Relaxed structures from a DFT study of Si at the coincidence interface of Ru(0001) with TiN(001)

They can include metastable forms and reference structures, such as a clean host or a free molecule. Learned potentials proposed many of the starting structures, and made any amorphous part.

A periodic cell (N44Ru95SiTi44), relaxed in r2SCAN with the first 38 atoms held:
184
Lattice="-2.7043 9.368 0 -10.8172 0 0 -0.429 -0.5017 21.4518" pbc="T T T"
Ti -2.168 0.465 18.149
N -4.201 0.799 18.135
Ti -6.295 1.341 18.107
N -8.354 1.766 18.148
Ti -3.885 2.95 18.144
N -5.932 3.42 18.097
Ti -7.97 3.885 18.119
Ti -5.561 5.494 18.135
N -7.658 6.037 18.132
Ti -9.691 6.379 18.146
N -5.207 7.596 18.126
Ti -7.274 8.098 18.121
N -9.36 8.602 18.129
N -10.891 -0.011 18.208
Ti -10.409 2.086 18.245
N -1.807 2.53 18.185
N -10.05 4.297 18.181
Ti -12.274 4.745 18.24
N -3.506 5.061 18.154
N -11.797 6.827 18.204
Ti -3.165 7.312 18.187
Ti -11.395 8.887 18.195
Ru -6.598 -0.209 20.249
Ru -7.976 2.171 20.239
Ru -5.228 7.061 20.241
Ru -3.906 0.036 20.282
Ru -2.406 2.287 20.295
Ru -9.383 4.516 20.277
Ru -3.836 4.66 20.254
Ru -7.951 6.779 20.281
Ru -1.024 -0.087 20.388
Ru -5.298 2.245 20.419
Ru -6.622 4.506 20.42
Ru -10.725 6.883 20.445
Ru -9.309 -0.116 20.604
Ru -13.286 6.917 20.571
Ru -10.657 2.24 20.667
Ru -11.979 4.565 20.661
Ru -4.793 1.173 0.984
Ru -2.08 1.174 1.019
Ru -6.156 3.499 1.039
Ru -3.439 3.529 1.035
Ru -7.499 5.831 1.013
Ru -4.794 5.889 1.01
Ru -8.833 8.173 0.998
Ru -6.15 8.229 0.954
Ru -7.465 1.166 1.062
Ru -8.821 3.529 1.119
Ru -10.175 5.877 1.144
Ru -3.458 8.205 1.057
Ru -10.215 1.182 1.205
Ru -11.586 3.515 1.205
Ru -2.119 5.862 1.15
Ru -11.554 8.216 1.185
Ru -6.13 0.389 3.161
Ru -3.44 0.39 3.164
Ru -0.759 0.385 3.235
Ru -7.485 2.729 3.183
Ru -4.786 2.732 3.172
Ru -2.115 2.718 3.211
Ru -8.839 5.084 3.198
Ru -6.13 5.084 3.18
Ru -3.461 5.072 3.19
Ru -10.194 7.433 3.213
Ru -7.481 7.424 3.162
Ru -4.804 7.425 3.168
Ru -8.844 0.405 3.25
Ru -10.198 2.747 3.259
Ru -11.558 5.093 3.255
Ru -12.924 7.431 3.251
Ru -7.501 1.174 5.335
Ru -4.775 1.174 5.288
Ru -8.844 3.532 5.339
Ru -6.137 3.509 5.29
Ru -3.421 3.535 5.342
Ru -10.193 5.88 5.345
Ru -7.5 5.852 5.293
Ru -4.759 5.885 5.342
Ru -8.853 8.2 5.297
Ru -6.119 8.218 5.316
Ru -10.218 1.171 5.383
Ru -2.075 1.165 5.365
Ru -11.567 3.518 5.378
Ru -2.105 5.876 5.358
Ru -11.568 8.217 5.389
Ru -3.44 8.215 5.386
Ru -6.101 5.089 7.349
Ru -7.479 7.425 7.34
Ru -6.144 0.384 7.37
Ru -7.518 2.734 7.404
Ru -4.758 2.74 7.396
Ru -8.875 5.078 7.438
Ru -3.427 0.392 7.494
Ru -2.106 2.694 7.512
Ru -10.178 2.765 7.476
Ru -11.537 5.112 7.465
Ru -3.437 5.069 7.513
Ru -10.235 7.429 7.486
Ru -4.797 7.429 7.527
Ru -8.881 0.44 7.562
Ru -0.728 0.382 7.616
Ru -12.904 7.436 7.563
Ru -6.133 3.536 9.343
Ru -7.456 5.877 9.328
Ru -4.846 1.177 9.433
Si -11.577 3.575 9.358
Ru -8.83 8.185 9.404
Ru -7.419 1.234 9.548
Ru -2.019 5.837 9.562
Ru -6.303 8.196 9.626
Ru -8.662 3.62 9.726
Ru -4.874 5.805 9.708
Ru -3.394 8.039 9.735
Ru -2.124 0.985 9.775
Ru -10.245 1.465 9.79
Ru -3.444 3.454 9.761
Ru -10.143 5.935 9.762
Ru -11.558 8.344 9.768
Ti -4.142 0.802 11.822
N -6.325 1.283 11.801
Ti -8.431 1.74 11.848
Ti -1.723 2.632 11.832
Ti -5.831 3.369 11.767
N -8.076 3.816 11.823
Ti -10.201 4.201 11.847
N -5.493 5.572 11.822
Ti -7.747 5.992 11.756
N -7.233 8.12 11.795
Ti -9.436 8.606 11.805
Ti -10.855 0.006 11.876
N -2.102 0.509 11.881
N -10.469 2.077 11.895
N -3.793 3.045 11.851
Ti -3.4 5.148 11.862
N -9.78 6.338 11.851
Ti -11.823 6.748 11.897
N -3.109 7.305 11.873
Ti -5.145 7.621 11.858
N -11.477 8.878 11.873
N -12.197 4.688 12.037
N -4.208 0.864 13.915
Ti -6.299 1.31 13.926
N -8.388 1.71 13.942
Ti -3.821 2.989 13.946
N -5.93 3.418 13.891
Ti -8.018 3.867 13.905
Ti -5.565 5.516 13.91
N -7.649 5.967 13.893
Ti -9.736 6.381 13.949
N -5.192 7.674 13.941
Ti -7.285 8.081 13.915
N -9.368 8.522 13.915
N -10.843 0.009 13.969
Ti -2.117 0.464 13.952
Ti -10.484 2.109 13.994
N -1.749 2.562 13.97
N -10.104 4.258 13.967
Ti -12.198 4.707 14.025
N -3.468 5.129 13.967
N -11.83 6.819 13.975
Ti -3.102 7.286 13.988
Ti -11.461 8.911 13.966
Ti -4.208 0.824 16.019
N -6.297 1.294 16.032
N -3.841 2.98 16.048
Ti -5.928 3.412 16.008
N -8.018 3.851 16.03
N -5.564 5.539 16.033
Ti -7.647 6.004 16.016
Ti -5.193 7.641 16.043
N -7.284 8.099 16.03
Ti -9.368 8.567 16.032
Ti -10.842 0.023 16.08
N -2.119 0.431 16.061
Ti -8.388 1.724 16.054
N -10.479 2.14 16.107
Ti -1.744 2.589 16.101
Ti -10.113 4.242 16.096
N -12.19 4.687 16.136
Ti -3.478 5.117 16.071
N -9.738 6.401 16.058
Ti -11.825 6.809 16.083
N -3.099 7.245 16.093
N -11.463 8.957 16.084

A periodic cell (N44Ru95SiTi44), relaxed in r2SCAN with the first 38 atoms held:
184
Lattice="-2.7043 9.368 0 -10.8172 0 0 -0.429 -0.5017 21.4518" pbc="T T T"
Ti -2.168 0.465 18.149
N -4.201 0.799 18.135
Ti -6.295 1.341 18.107
N -8.354 1.766 18.148
Ti -3.885 2.95 18.144
N -5.932 3.42 18.097
Ti -7.97 3.885 18.119
Ti -5.561 5.494 18.135
N -7.658 6.037 18.132
Ti -9.691 6.379 18.146
N -5.207 7.596 18.126
Ti -7.274 8.098 18.121
N -9.36 8.602 18.129
N -10.891 -0.011 18.208
Ti -10.409 2.086 18.245
N -1.807 2.53 18.185
N -10.05 4.297 18.181
Ti -12.274 4.745 18.24
N -3.506 5.061 18.154
N -11.797 6.827 18.204
Ti -3.165 7.312 18.187
Ti -11.395 8.887 18.195
Ru -6.598 -0.209 20.249
Ru -7.976 2.171 20.239
Ru -5.228 7.061 20.241
Ru -3.906 0.036 20.282
Ru -2.406 2.287 20.295
Ru -9.383 4.516 20.277
Ru -3.836 4.66 20.254
Ru -7.951 6.779 20.281
Ru -1.024 -0.087 20.388
Ru -5.298 2.245 20.419
Ru -6.622 4.506 20.42
Ru -10.725 6.883 20.445
Ru -9.309 -0.116 20.604
Ru -13.286 6.917 20.571
Ru -10.657 2.24 20.667
Ru -11.979 4.565 20.661
Ru -4.796 1.171 0.984
Ru -2.083 1.173 1.024
Ru -6.158 3.501 1.045
Ru -3.444 3.525 1.048
Ru -7.498 5.826 1.017
Ru -4.798 5.886 1.01
Ru -8.837 8.173 0.998
Ru -6.153 8.225 0.967
Ru -7.469 1.167 1.066
Ru -8.826 3.528 1.132
Ru -10.179 5.874 1.148
Ru -2.121 5.86 1.148
Ru -3.458 8.204 1.057
Ru -10.219 1.182 1.204
Ru -11.589 3.51 1.199
Ru -11.557 8.212 1.186
Ru -6.133 0.387 3.162
Ru -3.441 0.386 3.169
Ru -0.76 0.381 3.236
Ru -7.492 2.726 3.191
Ru -4.79 2.733 3.171
Ru -2.119 2.717 3.214
Ru -8.847 5.08 3.199
Ru -6.136 5.08 3.202
Ru -3.461 5.066 3.187
Ru -10.201 7.427 3.22
Ru -7.482 7.423 3.151
Ru -4.81 7.43 3.164
Ru -8.851 0.402 3.255
Ru -10.204 2.743 3.269
Ru -11.562 5.089 3.259
Ru -12.925 7.423 3.261
Ru -7.5 1.169 5.336
Ru -4.78 1.171 5.287
Ru -6.15 3.519 5.306
Ru -7.505 5.842 5.291
Ru -4.773 5.879 5.312
Ru -8.855 8.198 5.294
Ru -6.126 8.212 5.323
Ru -10.221 1.17 5.39
Ru -2.078 1.174 5.374
Ru -11.573 3.516 5.369
Ru -8.864 3.519 5.353
Ru -3.423 3.528 5.357
Ru -10.213 5.872 5.363
Ru -2.104 5.862 5.376
Ru -11.57 8.212 5.392
Ru -3.45 8.205 5.387
Si -6.032 5.121 7.272
Ru -6.13 0.372 7.369
Ru -7.551 2.71 7.415
Ru -4.744 2.723 7.395
Ru -8.906 5.056 7.437
Ru -7.483 7.426 7.353
Ru -3.427 0.41 7.491
Ru -2.088 2.713 7.541
Ru -10.196 2.764 7.527
Ru -11.537 5.107 7.513
Ru -3.447 5.057 7.531
Ru -10.224 7.441 7.491
Ru -4.804 7.427 7.542
Ru -8.846 0.444 7.553
Ru -0.737 0.35 7.602
Ru -12.906 7.425 7.558
Ru -6.13 3.64 9.271
Ru -7.378 5.806 9.269
Ru -4.819 1.184 9.436
Ru -8.812 8.224 9.411
Ru -7.372 1.239 9.569
Ru -11.491 3.591 9.577
Ru -2.006 5.865 9.58
Ru -6.293 8.199 9.626
Ru -10.184 1.321 9.716
Ru -3.372 8.094 9.716
Ru -2.076 1.039 9.764
Ru -3.463 3.436 9.759
Ru -8.736 3.594 9.761
Ru -4.821 5.835 9.77
Ru -10.151 5.938 9.755
Ru -11.514 8.328 9.754
Ti -5.869 3.325 11.724
Ti -7.721 6.043 11.708
Ti -4.138 0.792 11.818
N -6.335 1.283 11.79
N -3.806 3.046 11.849
N -8.073 3.811 11.817
N -5.516 5.576 11.825
N -9.771 6.345 11.847
N -7.238 8.117 11.78
Ti -9.442 8.592 11.815
Ti -10.85 0.016 11.894
N -2.102 0.512 11.879
Ti -8.447 1.723 11.853
N -10.474 2.074 11.87
Ti -1.748 2.617 11.864
Ti -10.158 4.229 11.882
N -12.196 4.692 11.921
Ti -3.422 5.166 11.857
Ti -11.835 6.773 11.894
N -3.097 7.316 11.89
Ti -5.128 7.65 11.852
N -11.472 8.877 11.876
N -4.212 0.864 13.911
Ti -6.303 1.307 13.925
N -8.389 1.709 13.945
Ti -3.838 2.998 13.934
N -5.935 3.418 13.877
Ti -8.01 3.871 13.896
Ti -5.57 5.514 13.887
N -7.648 5.968 13.884
Ti -9.731 6.383 13.945
N -5.191 7.677 13.939
Ti -7.282 8.08 13.92
N -9.367 8.521 13.916
N -10.843 0.012 13.976
Ti -2.119 0.469 13.963
Ti -10.479 2.112 13.989
N -1.747 2.571 13.972
N -10.108 4.26 13.971
Ti -12.199 4.698 13.997
N -3.47 5.128 13.959
N -11.827 6.817 13.973
Ti -3.103 7.283 13.991
Ti -11.461 8.912 13.975
Ti -4.208 0.825 16.015
N -6.297 1.295 16.03
N -3.844 2.982 16.043
Ti -5.93 3.413 16.007
N -8.017 3.852 16.027
N -5.565 5.54 16.027
Ti -7.644 6.003 16.018
Ti -5.193 7.642 16.043
N -7.283 8.099 16.028
Ti -9.367 8.566 16.028
Ti -10.845 0.024 16.08
N -2.119 0.432 16.064
Ti -8.388 1.726 16.052
N -10.479 2.142 16.107
Ti -1.746 2.59 16.095
Ti -10.11 4.245 16.092
N -12.193 4.69 16.114
Ti -3.479 5.116 16.066
N -9.737 6.401 16.055
Ti -11.825 6.803 16.079
N -3.098 7.243 16.093
N -11.463 8.956 16.086

A periodic cell (N44Ru95SiTi44), relaxed in r2SCAN with the first 38 atoms held:
184
Lattice="-2.7043 9.368 0 -10.8172 0 0 -0.429 -0.5017 21.4518" pbc="T T T"
Ti -2.168 0.465 18.149
N -4.201 0.799 18.135
Ti -6.295 1.341 18.107
N -8.354 1.766 18.148
Ti -3.885 2.95 18.144
N -5.932 3.42 18.097
Ti -7.97 3.885 18.119
Ti -5.561 5.494 18.135
N -7.658 6.037 18.132
Ti -9.691 6.379 18.146
N -5.207 7.596 18.126
Ti -7.274 8.098 18.121
N -9.36 8.602 18.129
N -10.891 -0.011 18.208
Ti -10.409 2.086 18.245
N -1.807 2.53 18.185
N -10.05 4.297 18.181
Ti -12.274 4.745 18.24
N -3.506 5.061 18.154
N -11.797 6.827 18.204
Ti -3.165 7.312 18.187
Ti -11.395 8.887 18.195
Ru -6.598 -0.209 20.249
Ru -7.976 2.171 20.239
Ru -5.228 7.061 20.241
Ru -3.906 0.036 20.282
Ru -2.406 2.287 20.295
Ru -9.383 4.516 20.277
Ru -3.836 4.66 20.254
Ru -7.951 6.779 20.281
Ru -1.024 -0.087 20.388
Ru -5.298 2.245 20.419
Ru -6.622 4.506 20.42
Ru -10.725 6.883 20.445
Ru -9.309 -0.116 20.604
Ru -13.286 6.917 20.571
Ru -10.657 2.24 20.667
Ru -11.979 4.565 20.661
Ru -4.792 1.172 0.983
Ru -2.079 1.173 1.021
Ru -6.152 3.498 1.048
Ru -3.437 3.531 1.036
Ru -7.5 5.832 1.008
Ru -4.789 5.888 1.009
Ru -8.832 8.171 0.998
Ru -6.151 8.231 0.95
Ru -7.465 1.166 1.066
Ru -8.822 3.53 1.121
Ru -10.177 5.875 1.147
Ru -3.454 8.203 1.07
Ru -10.214 1.183 1.205
Ru -11.586 3.515 1.208
Ru -2.121 5.857 1.152
Ru -11.552 8.215 1.183
Ru -6.127 0.387 3.165
Ru -3.436 0.392 3.17
Ru -0.757 0.384 3.233
Ru -7.487 2.729 3.185
Ru -4.783 2.731 3.175
Ru -2.113 2.717 3.209
Ru -8.839 5.083 3.196
Ru -6.13 5.084 3.171
Ru -3.457 5.072 3.213
Ru -10.194 7.428 3.218
Ru -7.481 7.424 3.163
Ru -4.807 7.426 3.163
Ru -8.844 0.403 3.255
Ru -10.196 2.746 3.265
Ru -11.557 5.091 3.257
Ru -12.922 7.422 3.252
Ru -7.501 1.174 5.333
Ru -4.766 1.175 5.296
Ru -6.133 3.507 5.289
Ru -3.408 3.544 5.341
Ru -7.496 5.854 5.29
Ru -4.754 5.886 5.312
Ru -8.848 8.196 5.297
Ru -6.116 8.217 5.314
Ru -10.21 1.176 5.386
Ru -2.073 1.179 5.378
Ru -11.56 3.517 5.369
Ru -8.847 3.519 5.351
Ru -10.204 5.871 5.366
Ru -2.117 5.858 5.378
Ru -11.566 8.209 5.387
Ru -3.433 8.209 5.38
Ru -7.472 7.418 7.344
Ru -6.133 0.398 7.359
Ru -7.506 2.729 7.4
Ru -4.752 2.754 7.403
Ru -8.876 5.065 7.428
Ru -6.076 5.079 7.35
Ru -3.404 0.375 7.493
Ru -2.061 2.715 7.542
Ru -10.19 2.769 7.537
Ru -11.531 5.08 7.512
Ru -10.229 7.435 7.483
Ru -4.784 7.44 7.526
Ru -8.867 0.403 7.555
Ru -0.734 0.387 7.593
Si -3.457 5.067 7.642
Ru -12.91 7.431 7.577
Ru -6.14 3.533 9.347
Ru -7.467 5.858 9.323
Ru -4.831 1.178 9.419
Ru -8.814 8.216 9.392
Ru -7.395 1.214 9.552
Ru -11.496 3.583 9.59
Ru -2.023 5.821 9.626
Ru -6.281 8.182 9.611
Ru -10.16 1.32 9.722
Ru -8.737 3.581 9.731
Ru -4.921 5.825 9.747
Ru -10.133 5.926 9.749
Ru -3.395 8.047 9.74
Ru -2.074 1.033 9.762
Ru -3.465 3.411 9.782
Ru -11.514 8.314 9.757
Ti -4.147 0.802 11.816
N -6.33 1.282 11.802
Ti -5.859 3.375 11.77
N -8.074 3.813 11.824
N -5.505 5.572 11.832
Ti -7.719 6.019 11.753
N -9.772 6.343 11.85
N -7.237 8.122 11.8
Ti -9.432 8.592 11.803
Ti -10.859 0.019 11.878
N -2.105 0.515 11.881
Ti -8.434 1.731 11.858
N -10.469 2.075 11.871
Ti -1.743 2.613 11.871
N -3.806 3.05 11.859
Ti -10.154 4.226 11.881
N -12.205 4.702 11.873
Ti -3.44 5.149 11.85
Ti -11.83 6.775 11.881
N -3.112 7.319 11.863
Ti -5.147 7.651 11.859
N -11.47 8.878 11.874
N -4.212 0.865 13.913
Ti -6.304 1.303 13.928
N -8.39 1.71 13.946
Ti -3.832 2.994 13.94
N -5.936 3.42 13.894
Ti -8.016 3.868 13.913
Ti -5.564 5.525 13.913
N -7.65 5.97 13.897
Ti -9.741 6.386 13.947
N -5.192 7.679 13.942
Ti -7.286 8.086 13.925
N -9.368 8.522 13.917
N -10.844 0.011 13.97
Ti -2.119 0.465 13.964
Ti -10.48 2.109 13.986
N -1.746 2.572 13.971
N -10.111 4.261 13.967
Ti -12.202 4.703 13.986
N -3.468 5.128 13.957
N -11.831 6.817 13.965
Ti -3.101 7.282 13.979
Ti -11.465 8.911 13.966
Ti -4.209 0.825 16.02
N -6.298 1.294 16.032
N -3.843 2.982 16.046
Ti -5.928 3.414 16.009
N -8.019 3.853 16.032
N -5.563 5.54 16.033
Ti -7.649 6.004 16.018
Ti -5.192 7.643 16.043
N -7.284 8.1 16.033
Ti -9.37 8.564 16.034
Ti -10.844 0.024 16.081
N -2.119 0.432 16.064
Ti -8.39 1.725 16.052
N -10.48 2.141 16.106
Ti -1.745 2.59 16.093
Ti -10.115 4.245 16.089
N -12.194 4.691 16.109
Ti -3.475 5.116 16.062
N -9.74 6.402 16.056
Ti -11.825 6.805 16.076
N -3.098 7.245 16.087
N -11.465 8.956 16.084

A slab (N44Ru95SiTi44), relaxed in r2SCAN with the first 38 atoms held:
184
Lattice="-2.7043 9.368 0 -10.8172 0 0 0 0 32.19" pbc="T T F"
N -4.201 0.799 12.841
Ti -6.295 1.341 12.812
Ti -3.885 2.95 12.849
N -5.932 3.42 12.803
Ti -7.97 3.885 12.824
Ti -5.561 5.494 12.841
N -7.658 6.037 12.838
N -5.207 7.596 12.832
Ti -7.274 8.098 12.827
N -9.36 8.602 12.834
Ti -2.168 0.465 12.855
N -8.354 1.766 12.853
N -1.807 2.53 12.89
N -10.05 4.297 12.887
Ti -1.456 4.745 12.945
N -3.506 5.061 12.86
Ti -9.691 6.379 12.852
N -11.797 6.827 12.91
Ti -3.165 7.312 12.892
Ti -11.395 8.887 12.901
N -2.778 9.357 12.914
Ti -10.409 2.086 12.95
Ru -7.976 2.171 14.945
Ru -5.228 7.061 14.946
Ru -3.906 0.036 14.987
Ru -2.406 2.287 15.001
Ru -9.383 4.516 14.982
Ru -3.836 4.66 14.959
Ru -7.951 6.779 14.987
Ru -9.302 9.159 14.955
Ru -5.298 2.245 15.125
Ru -6.622 4.506 15.125
Ru -3.728 9.281 15.093
Ru -10.725 6.883 15.151
Ru -2.468 6.917 15.277
Ru -12.013 9.252 15.31
Ru -10.657 2.24 15.373
Ru -11.979 4.565 15.367
N -2.115 0.436 6.516
N -6.299 1.292 6.502
N -10.48 2.144 6.518
N -3.836 2.99 6.51
N -8.022 3.847 6.506
N -1.379 4.694 6.519
N -5.558 5.546 6.503
N -9.744 6.4 6.513
N -3.099 7.246 6.519
N -7.281 8.104 6.501
N -11.465 8.957 6.518
Ti -0.028 0.014 6.684
Ti -4.2 0.862 6.661
Ti -8.398 1.718 6.674
Ti -1.742 2.57 6.682
Ti -5.929 3.417 6.655
Ti -10.115 4.269 6.681
Ti -3.462 5.121 6.676
Ti -7.658 5.974 6.661
Ti -11.83 6.824 6.683
Ti -5.185 7.673 6.668
Ti -9.378 8.532 6.667
N -4.208 0.863 8.631
Ti -6.301 1.291 8.649
N -8.392 1.714 8.649
N -5.929 3.418 8.622
Ti -5.556 5.544 8.648
N -7.65 5.973 8.631
N -5.189 7.676 8.641
Ti -7.281 8.101 8.648
N -9.373 8.528 8.639
N -0.027 0.013 8.661
Ti -2.117 0.438 8.665
Ti -10.481 2.138 8.674
N -1.746 2.569 8.664
Ti -3.837 2.989 8.656
Ti -8.022 3.849 8.653
N -10.112 4.268 8.663
Ti -1.377 4.698 8.676
N -3.466 5.123 8.652
Ti -9.741 6.4 8.662
N -11.831 6.824 8.659
Ti -3.099 7.256 8.673
Ti -11.465 8.95 8.671
Ti -4.198 0.842 10.709
Ti -8.397 1.726 10.735
Ti -5.926 3.421 10.699
Ti -3.467 5.106 10.739
Ti -7.655 5.996 10.707
Ti -5.185 7.648 10.724
Ti -9.379 8.553 10.72
Ti -0.029 0.019 10.756
N -2.116 0.432 10.781
N -6.299 1.294 10.754
N -10.481 2.143 10.818
Ti -1.742 2.577 10.769
N -3.837 2.981 10.771
N -8.021 3.853 10.761
Ti -10.118 4.258 10.772
N -1.377 4.692 10.819
N -5.56 5.541 10.761
N -9.742 6.403 10.78
Ti -11.83 6.813 10.754
N -3.097 7.246 10.8
N -7.282 8.102 10.755
N -11.467 8.956 10.802
Ru -5.227 0.676 17.148
Ru -6.583 7.73 17.111
Ru -7.894 0.67 17.227
Ru -2.515 0.672 17.175
Ru -6.585 2.996 17.204
Ru -3.876 3.027 17.186
Ru -7.925 5.331 17.19
Ru -5.227 5.388 17.163
Ru -9.264 7.675 17.155
Ru -3.893 7.7 17.214
Ru -9.246 3.03 17.273
Ru -10.596 5.378 17.297
Ru -2.55 5.356 17.304
Ru -11.975 7.713 17.341
Ru -10.641 0.681 17.355
Ru -1.2 3.009 17.351
Ru -5.222 2.231 19.333
Ru -6.57 4.582 19.33
Ru -3.898 4.573 19.339
Ru -7.92 6.922 19.318
Ru -5.244 6.925 19.337
Ru -9.268 9.254 19.33
Ru -6.582 9.262 19.317
Ru -7.921 2.228 19.364
Ru -2.554 2.225 19.358
Ru -10.625 2.252 19.4
Ru -11.986 4.593 19.389
Ru -9.269 4.581 19.367
Ru -10.617 6.926 19.386
Ru -2.538 6.928 19.384
Ru -11.97 9.275 19.399
Ru -3.897 9.257 19.365
Ru -10.641 0.678 21.512
Ru -7.919 0.681 21.516
Ru -5.223 0.679 21.48
Ru -2.529 0.68 21.509
Ru -9.276 3.013 21.516
Ru -6.573 3.015 21.473
Ru -3.879 3.028 21.513
Ru -1.178 3.021 21.511
Ru -10.636 5.365 21.509
Ru -7.923 5.368 21.493
Ru -5.223 5.369 21.483
Ru -2.531 5.361 21.503
Ru -11.98 7.7 21.523
Ru -9.276 7.709 21.483
Ru -6.574 7.712 21.472
Ru -3.889 7.706 21.506
Ru -7.924 2.237 23.64
Ru -5.233 2.243 23.649
Ru -2.529 2.235 23.648
Ru -9.272 4.587 23.603
Ru -6.581 4.585 23.599
Ru -10.63 6.926 23.65
Ru -7.931 6.923 23.595
Ru -5.232 6.923 23.643
Ru -11.984 9.27 23.648
Ru -9.279 9.261 23.645
Ru -6.587 9.262 23.646
Ru -10.635 2.247 23.66
Ru -11.989 4.587 23.659
Ru -3.879 4.589 23.651
Ru -2.529 6.929 23.65
Ru -3.877 9.269 23.651
Ru -7.912 0.637 25.696
Ru -2.547 0.64 25.692
Ru -10.609 0.705 25.688
Ru -5.243 0.723 25.689
Ru -9.3 3.021 25.7
Ru -6.566 3.012 25.695
Ru -3.88 3.019 25.692
Ru -1.171 3.024 25.691
Ru -10.638 5.349 25.696
Si -7.921 5.365 25.658
Ru -5.226 5.358 25.697
Ru -2.52 5.371 25.688
Ru -11.979 7.708 25.693
Ru -9.282 7.716 25.697
Ru -6.573 7.714 25.696
Ru -3.889 7.708 25.694

A slab (N44Ru96SiTi44), relaxed in r2SCAN with the first 38 atoms held:
185
Lattice="-2.7043 9.368 0 -10.8172 0 0 0 0 32.19" pbc="T T F"
N -4.201 0.799 12.841
Ti -6.295 1.341 12.812
Ti -3.885 2.95 12.849
N -5.932 3.42 12.803
Ti -7.97 3.885 12.824
Ti -5.561 5.494 12.841
N -7.658 6.037 12.838
N -5.207 7.596 12.832
Ti -7.274 8.098 12.827
N -9.36 8.602 12.834
Ti -2.168 0.465 12.855
N -8.354 1.766 12.853
N -1.807 2.53 12.89
N -10.05 4.297 12.887
Ti -1.456 4.745 12.945
N -3.506 5.061 12.86
Ti -9.691 6.379 12.852
N -11.797 6.827 12.91
Ti -3.165 7.312 12.892
Ti -11.395 8.887 12.901
N -2.778 9.357 12.914
Ti -10.409 2.086 12.95
Ru -7.976 2.171 14.945
Ru -5.228 7.061 14.946
Ru -3.906 0.036 14.987
Ru -2.406 2.287 15.001
Ru -9.383 4.516 14.982
Ru -3.836 4.66 14.959
Ru -7.951 6.779 14.987
Ru -9.302 9.159 14.955
Ru -5.298 2.245 15.125
Ru -6.622 4.506 15.125
Ru -3.728 9.281 15.093
Ru -10.725 6.883 15.151
Ru -2.468 6.917 15.277
Ru -12.013 9.252 15.31
Ru -10.657 2.24 15.373
Ru -11.979 4.565 15.367
Si -3.831 2.988 4.864
N -2.101 0.413 6.545
N -6.323 1.272 6.535
N -10.481 2.141 6.513
N -8.018 3.847 6.503
N -12.175 4.71 6.55
N -5.573 5.567 6.532
N -9.746 6.403 6.521
N -3.095 7.242 6.515
N -7.283 8.108 6.496
N -11.462 8.954 6.526
Ti -4.201 0.777 6.591
Ti -1.666 2.548 6.607
N -3.834 2.992 6.641
Ti -6.009 3.445 6.582
Ti -3.455 5.2 6.604
Ti -8.409 1.693 6.676
Ti -10.1 4.292 6.682
Ti -7.651 5.996 6.667
Ti -11.815 6.825 6.686
Ti -5.185 7.672 6.676
Ti -9.391 8.529 6.672
Ti -2.737 9.358 6.69
N -4.207 0.859 8.613
Ti -6.287 1.311 8.641
N -1.743 2.567 8.644
Ti -3.834 2.986 8.591
N -5.934 3.419 8.605
N -3.464 5.122 8.635
N -7.65 5.969 8.634
N -5.189 7.674 8.644
N -9.374 8.529 8.643
N -0.027 0.016 8.664
Ti -2.123 0.46 8.669
N -8.389 1.71 8.652
Ti -10.472 2.142 8.679
Ti -8.034 3.843 8.659
N -10.115 4.269 8.665
Ti -1.387 4.684 8.667
Ti -5.547 5.517 8.651
Ti -9.746 6.392 8.671
N -11.829 6.822 8.663
Ti -3.092 7.255 8.686
Ti -7.288 8.102 8.662
Ti -11.461 8.953 8.681
Ti -4.198 0.834 10.726
Ti -8.403 1.722 10.734
Ti -5.93 3.418 10.718
Ti -7.648 6.003 10.705
Ti -5.186 7.65 10.724
Ti -9.378 8.55 10.725
Ti -0.034 0.008 10.753
N -2.118 0.433 10.783
N -6.296 1.293 10.753
N -10.487 2.143 10.815
Ti -1.736 2.577 10.788
N -3.837 2.982 10.752
N -8.014 3.851 10.759
Ti -10.112 4.263 10.769
N -1.378 4.691 10.818
Ti -3.468 5.117 10.756
N -5.559 5.54 10.763
N -9.741 6.404 10.784
Ti -11.83 6.812 10.756
N -3.098 7.239 10.803
N -7.282 8.107 10.758
N -11.467 8.954 10.806
Ru -6.585 7.728 17.114
Ru -7.894 0.67 17.226
Ru -5.226 0.675 17.151
Ru -2.515 0.673 17.175
Ru -6.586 2.998 17.204
Ru -3.875 3.026 17.189
Ru -7.926 5.33 17.176
Ru -5.229 5.386 17.167
Ru -9.263 7.674 17.159
Ru -3.893 7.7 17.211
Ru -9.246 3.031 17.275
Ru -10.596 5.375 17.3
Ru -2.551 5.354 17.304
Ru -11.975 7.713 17.338
Ru -10.642 0.679 17.354
Ru -1.201 3.009 17.352
Ru -5.225 2.233 19.335
Ru -6.571 4.581 19.334
Ru -3.902 4.574 19.342
Ru -7.919 6.921 19.321
Ru -5.245 6.924 19.325
Ru -9.267 9.252 19.331
Ru -6.583 9.26 19.319
Ru -7.92 2.23 19.356
Ru -2.554 2.223 19.356
Ru -10.623 2.252 19.401
Ru -11.984 4.593 19.392
Ru -9.27 4.58 19.371
Ru -10.617 6.926 19.378
Ru -2.537 6.927 19.381
Ru -11.97 9.274 19.397
Ru -3.899 9.256 19.364
Ru -10.64 0.675 21.511
Ru -7.92 0.676 21.513
Ru -5.224 0.677 21.478
Ru -2.528 0.679 21.505
Ru -9.276 3.019 21.525
Ru -6.573 3.021 21.485
Ru -3.879 3.023 21.506
Ru -1.179 3.017 21.503
Ru -10.63 5.362 21.522
Ru -7.923 5.364 21.488
Ru -5.23 5.366 21.497
Ru -2.531 5.361 21.502
Ru -11.985 7.701 21.518
Ru -9.271 7.704 21.494
Ru -6.58 7.706 21.482
Ru -3.883 7.705 21.5
Ru -10.636 2.24 23.65
Ru -7.924 2.24 23.641
Ru -5.229 2.235 23.643
Ru -2.527 2.239 23.644
Ru -11.99 4.581 23.65
Ru -9.277 4.583 23.644
Ru -6.579 4.58 23.644
Ru -3.879 4.581 23.64
Ru -10.629 6.925 23.646
Ru -7.929 6.923 23.639
Ru -5.231 6.922 23.638
Ru -2.528 6.923 23.648
Ru -11.985 9.267 23.647
Ru -9.278 9.264 23.639
Ru -6.583 9.262 23.637
Ru -3.88 9.265 23.645
Ru -10.633 0.673 25.686
Ru -7.928 0.676 25.688
Ru -5.223 0.676 25.686
Ru -2.529 0.679 25.687
Ru -9.283 3.02 25.69
Ru -6.575 3.019 25.686
Ru -3.88 3.018 25.688
Ru -1.168 3.016 25.686
Ru -10.637 5.362 25.689
Ru -7.926 5.361 25.687
Ru -5.23 5.359 25.688
Ru -2.521 5.363 25.685
Ru -11.987 7.7 25.686
Ru -9.279 7.701 25.687
Ru -6.578 7.701 25.686
Ru -3.878 7.706 25.685
